DFT results

We ran ωB97M-V/SMD//B3LYP-D4 on F⁻-assisted hydrolysis of the Si–N bond in the silicon nitride cluster model SiF$_3$-N(SiH$_3$)$_2$ in aqueous solution (3 further explicit waters, etchant at 1 mol/L, associative path) (remark: this method missed its lab check; the change with temperature is unreliable; ωB97M-V's Si-N barriers are far below those from measured etch rates) and found that its ΔG‡ at 80 °C (maximum rise in G from the reactants or any prior on- or off-path minimum) is 68.6 kJ mol⁻¹ and its log10 k (Eyring, per bond, k in s⁻¹, 80 °C, 1 M etchant) is 2.7. When the aqueous cleavage of the Ge-H bond of GeH(GeH3)2-H (a cluster model of germanium) by F⁻ (no further explicit waters, etchant at 1 mol/L, direct path with no adduct) is calculated with ωB97M-V/SMD//B3LYP-D4 (remark: this method missed its lab check; the change with temperature is unreliable; rough, as its top isn't a saddle; with so few waters the separated reactants lie too high, so the etchant seems too reactive; ωB97M-V's barriers for Ge and SiGe are far above those from measured etch rates), the Gibbs energy of activation at 80 °C taken as the largest increase from the reactants or any preceding minimum is 117.0 kJ mol⁻¹ and the log10 k (Eyring, per bond, k in s⁻¹, 80 °C, 1 M etchant) is -4.4. When Si-N bond scission by aqueous H$_2$SO$_4$ in Si(NH$_2$)$_3$-NH$_2$ (a model cluster for Si3N4) (3 further explicit waters, etchant at 1 mol/L, its parts already together, associative path) is calculated with ωB97M-V/SMD//B3LYP-D4 (remark: this method missed its lab check; the change with temperature is unreliable; ωB97M-V's Si-N barriers are far below those from measured etch rates), the ΔG‡ at 80 °C (maximum rise in G from the reactants or any prior on- or off-path minimum) is 42.1 kJ mol⁻¹, the log10 k (Eyring, per bond, k in s⁻¹, 80 °C, 1 M preassociated etchant) is 6.6, the ΔG‡ at 160 °C (maximum rise in G from the reactants or any prior on- or off-path minimum) is 40.2 kJ mol⁻¹ and the log10 k (Eyring, per bond, k in s⁻¹, 160 °C, 1 M preassociated etchant) is 8.1. We ran ωB97M-V/SMD//B3LYP-D4 on the aqueous cleavage of the B-O bond of B(OH)2-OPO(OH)2 (a cluster model of borophosphosilicate glass) by F⁻ (3 further explicit waters, etchant at 1 mol/L, associative path) (remark: this method missed its lab check; the change with temperature is unreliable) and found that its Gibbs energy of activation at 80 °C taken as the largest increase from the reactants or any preceding minimum is 32.4 kJ mol⁻¹ and its log10 k (Eyring, per bond, k in s⁻¹, 80 °C, 1 M etchant) is 8.1.